SCAN+rVV10 run on GaAl6Sb3As4 (C2/m, no. 12) finished: mean density of states in a window of roughly ±0.4 eV centred on EF = 0.334 states/eV per atom
AM05 run on G-phase MnAl12 finished: mean density of states in a window of roughly ±0.4 eV centred on EF = 0.296 states/eV per atom
SOGGA run on SnGe5 (P-4m2, no. 115) finished: mean density of states in a window of roughly ±0.4 eV centred on EF = 0.078 states/eV per atom
LDA run on ZrTi2CdIn2 (I4/mmm) finished: mean density of states in a window of roughly ±0.4 eV centred on EF = 0.938 states/eV per atom
optB88-vdW run on CaLaZn (Cm, no. 8) finished: mean density of states in a window of roughly ±0.4 eV centred on EF = 0.960 states/eV per atom
BLYP run on GaAl3N2As2 (Cmm2, no. 35) finished: mean density of states in a window of roughly ±0.4 eV centred on EF = 0.156 states/eV per atom
LDA run on Ti8Al2BiSb (P-1, no. 2) finished: mean density of states in a window of roughly ±0.4 eV centred on EF = 0.946 states/eV per atom
PBEsol+SOC run on Pt4Pd6LiAu (I4/mmm, no. 139) finished: mean density of states in a window of roughly ±0.4 eV centred on EF = 1.188 states/eV per atom
HSE06 run on Ba6Sr2CaZn3 (Cmm2, no. 35) finished: mean density of states in a window of roughly ±0.4 eV centred on EF = 1.005 states/eV per atom, Hill shear modulus = 8.65 GPa, E_Hill = 21.15 GPa, highest zone-center phonon frequency of the computed cell = 122.0 1/cm, ν (Hill average) = 0.223, aggregate compressional wave velocity VP = 2.584 km s⁻¹
r²SCAN run on Ta2CuAgAl2 (C2/m) finished: mean density of states in a window of roughly ±0.4 eV centred on EF = 0.519 states/eV per atom, highest zone-center phonon frequency of the computed cell = 491.1 1/cm, alloy formation enthalpy from the Imma parent compounds TaCuAl and TaAgAl = 10.01 meV atom⁻¹
SG4 run on TaNb2W3 (P4/mmm, no. 123) finished: mean density of states in a window of roughly ±0.4 eV centred on EF = 0.714 states/eV per atom
r²SCAN+rVV10+SOC run on Ti6HfNb2In3 (Cmmm, no. 65), ε_biax = +2.4% in the (001) plane, all other strains zero finished: mean density of states in a window of roughly ±0.4 eV centred on EF = 1.115 states/eV per atom, E_strain = 16.09 meV atom⁻¹, half-trace of the in-plane stress tensor (compression negative) = 5.541 GPa
HISS run on Ag4Al (I4/m, no. 87) finished: mean density of states in a window of roughly ±0.4 eV centred on EF = 0.243 states/eV per atom
r²SCAN run on TiPdGe (Pnma, no. 62) finished: mean density of states in a window of roughly ±0.4 eV centred on EF = 0.414 states/eV per atom, Hill shear modulus = 75.87 GPa, E_Hill = 197.4 GPa, ν (Hill average) = 0.301, aggregate compressional wave velocity VP = 5.734 km s⁻¹, speed of sound (shear waves, polycrystal) = 3.059 km s⁻¹
vdW-DF-cx run on NbW3Se7Te (P3m1, no. 156) finished: mean density of states in a window of roughly ±0.4 eV centred on EF = 0.294 states/eV per atom
GGA-PBEsol run on Sc6YN7 (I4/mmm) finished: mean density of states in a window of roughly ±0.4 eV centred on EF = 0.045 states/eV per atom, Hill shear modulus = 156.3 GPa, E_Hill = 373.0 GPa, elastic tensor component C11 = 410.9 GPa, elastic tensor component C12 = 93.90 GPa, elastic tensor component C13 = 100.5 GPa